First-principles data

Q: What does DFT-LDA give for MoSSe bilayer on the AbA BcB-to-AbA CaC sliding path, upper layer S-Mo-Se and lower layer Se-Mo-S (bottom to top) (under a vertical pressure of 4 GPa, sites lettered from the bottom, anions in capitals) (remark: not checked against measurements)?
A: The energy of a shear domain wall (Frenkel-Kontorova model) is 1.635 eV/nm, the energy of a tensile domain wall (Frenkel-Kontorova model) is 2.614 eV/nm and the width of a tensile domain wall (Frenkel-Kontorova model) is 3.62 nm.